## amorphous InGaZnO4 of low density (5.53 g/cm³), 12 O atoms (those within 4 Å of the defect) at an O vacancy (charge 0; the missing O was bonded to 1 In, 2 Ga and 1 Zn; nearest metals Zn at 1.5 Å, Ga at 1.7 Å, Ga at 2.3 Å, In at 2.4 Å and Ga at 3.7 Å)
r2SCAN results
remark: not checked against measurements; a learned potential made the glass
mean initial-state ΔEB(O 1s) relative to the same atoms with no defect: -0.01 eV